DFT results

compound  system  functional  remark  result
underdense amorphous InGaZnO₄ of density 5.53 g/cm³  In atom (bonded to 6 O at 2.10 to 2.35 Å), sample 1, generated by quenching, no defect introduced  DFT-r2SCAN  such values missed their lab check, which had only other elements; a learned potential made the glass  ¹¹⁵In quadrupolar coupling constant C_Q 232 MHz; asymmetry parameter of the nuclear quadrupole interaction 0.59
In-Zn-O in the amorphous phase (In:Zn at. ratio 1:3)  In atom (bonded to 6 O; 3.85 Å from the defect) at interstitial H (charge +1; as a hydroxyl; nearest metals Zn at 2.4 Å, Zn at 2.4 Å, Zn at 2.4 Å, In at 2.5 Å and In at 2.7 Å)  DFT-r2SCAN  such values missed their lab check, which had only other elements; a learned potential made the glass  ¹¹⁵In quadrupolar coupling constant C_Q -141 MHz; asymmetry parameter of the nuclear quadrupole interaction 0.08
In-Zn-O in the amorphous phase (In:Zn at. ratio 1:1)  In atom (bonded to 6 O at 2.12 to 2.28 Å), sample 4, generated by quenching, no defect introduced  r²SCAN with semicore states  such values missed their lab check, which had only other elements; a learned potential made the glass  ¹¹⁵In quadrupolar coupling constant C_Q 156 MHz
amorphous 4:2:3 indium-gallium-zinc oxide  In atom (bonded to 4 O at 2.01 to 2.07 Å), sample 3, generated by quenching, no defect introduced  HSE06 on r²SCAN geometries  such values missed their lab check, which had only other elements; a learned potential made the glass  ¹¹⁵In quadrupolar coupling constant C_Q 205 MHz
amorphous In2O3  In atom (bonded to 5 O at 2.12 to 2.23 Å), defect-free, quenched sample 2  HSE06 on r²SCAN geometries  such values missed their lab check, which had only other elements; a learned potential made the glass; the sign means little, as η is near 1  ¹¹⁵In quadrupolar coupling constant C_Q 150 MHz
amorphous 4:1:1 indium-gallium-zinc oxide  In atom (bonded to 5 O and 1 H; to 6 O without the defect; 1.93 Å from the defect) at an O vacancy holding one H (charge -1; as H on metal; the missing O was bonded to 2 In and 2 Ga; nearest metals Ga at 1.8 Å, Ga at 2.2 Å, In at 2.3 Å, In at 2.3 Å and Ga at 3.4 Å)  LAK on r²SCAN geometries  such values missed their lab check, which had only other elements; a learned potential made the glass; the structure isn't a minimum in HSE06; it may ionize in a larger cell; metals trap two of the electrons, and in HSE06 such forms are almost never as stable as charge +1  ¹¹⁵In quadrupolar coupling constant C_Q 168 MHz
amorphous 2:1:1 indium-gallium-zinc oxide  In atom (bonded to 6 O; 2.57 Å from the defect) at interstitial H (charge +1; as a hydroxyl; nearest metals Zn at 2.5 Å, Ga at 2.5 Å, In at 2.6 Å, Ga at 2.7 Å and In at 2.8 Å)  LAK on r²SCAN geometries  such values missed their lab check, which had only other elements; a learned potential made the glass  ¹¹⁵In quadrupolar coupling constant C_Q -54 MHz
amorphous In-Ga oxide (In:Ga = 1:1)  In atom (bonded to 5 O; 2.07 Å from the defect) at an O vacancy (charge +2; the missing O was bonded to 1 In and 2 Ga; nearest metals Ga at 1.7 Å, Ga at 1.8 Å, In at 2.1 Å, Ga at 3.0 Å and Ga at 3.2 Å)  DFT-r2SCAN  such values missed their lab check, which had only other elements; a learned potential made the glass  ¹¹⁵In quadrupolar coupling constant C_Q -296 MHz; asymmetry parameter of the nuclear quadrupole interaction 0.74
In-Ga-O in the amorphous phase (In:Ga at. ratio 3:1)  In atom (bonded to 5 O and 1 H; to 6 O without the defect; 2.44 Å from the defect) at an O vacancy holding one H (charge +1; as H on metal; the missing O was bonded to 4 In; nearest metals In at 2.0 Å, In at 2.4 Å, In at 2.5 Å, In at 2.6 Å and In at 3.2 Å)  HSE06 on r²SCAN geometries  such values missed their lab check, which had only other elements; a learned potential made the glass  ¹¹⁵In quadrupolar coupling constant C_Q 125 MHz
amorphous 5:1:6 indium-gallium-zinc oxide  In atom (bonded to 5 O; 3.61 Å from the defect) at an O vacancy holding two H (charge 0; as two H on metals; the missing O was bonded to 1 In and 3 Zn; nearest metals Zn at 1.9 Å, Zn at 1.9 Å, In at 2.1 Å, Zn at 2.2 Å and In at 3.6 Å)  HSE06 on r²SCAN geometries  such values missed their lab check, which had only other elements; a learned potential made the glass  ¹¹⁵In quadrupolar coupling constant C_Q -208 MHz
amorphous In-Ga-Zn oxide (In:Ga:Zn = 2:2:1)  In atom (bonded to 6 O at 2.01 to 2.57 Å), defect-free, quenched sample 7  r²SCAN with semicore states  such values missed their lab check, which had only other elements; a learned potential made the glass  ¹¹⁵In quadrupolar coupling constant C_Q -404 MHz
amorphous 1:1:4 indium-gallium-zinc oxide  In atom (with a share of the trapped electrons; neighbours O at 2.08, 2.18, 2.20 and 2.32 Å; nearest metal Zn at 3.10 Å; 3.29 Å from the defect) at an O vacancy holding one H (charge -1; as H on metal; the missing O was bonded to 4 Zn; nearest metals Zn at 1.9 Å, Zn at 2.1 Å, Zn at 2.1 Å, Zn at 2.8 Å and Zn at 3.0 Å)  DFT-r2SCAN  such values missed their lab check, which had only other elements; a learned potential made the glass; it may ionize in a larger cell; metals trap two of the electrons, and in HSE06 such forms are almost never as stable as charge +1  ¹¹⁵In quadrupolar coupling constant C_Q -250 MHz; asymmetry parameter of the nuclear quadrupole interaction 0.38